Computed values

hexagonal WTiSe2Te2 [P-6m2, hexagonal], +1.5% equibiaxial strain in (0001)
functional: r2SCAN+rVV10
remark: doubtful: the average over energy may be far from the value at the Fermi level itself, and can even change the other way
density of electronic states g(E) within roughly 0.2 eV on either side of the Fermi level: 0.487 states/eV per atom

Co2PtCu4 [R3m], -3.6% biaxial strain in the (0001) plane
functional: DFT-PBE
density of electronic states g(E) within roughly 0.2 eV on either side of the Fermi level: 0.727 states/eV per atom
spin polarisation of the electronic states near the Fermi level: -56.07 %
largest single-site spin moment (m_max): 1.648 μB

rhombohedral CoFe [R-3m, rhombohedral]
functional: DFT-PBE
density of electronic states g(E) within roughly 0.2 eV on either side of the Fermi level: 1.090 states/eV per atom
average band velocity magnitude at E_F: 2.888 10⁵ m/s
spin polarisation of the electronic states near the Fermi level: -63.95 %
largest single-site spin moment (m_max): 2.488 μB
E − E(Cmmm): 72.25 meV atom⁻¹
experiment: CoFe (ordered CsCl type, Pm-3m): ordered moment = 3.05 μB (for Fe, approximate)

cubic CdAl [Pm-3m, cubic]
functional: rSCAN
density of electronic states g(E) within roughly 0.2 eV on either side of the Fermi level: 0.404 states/eV per atom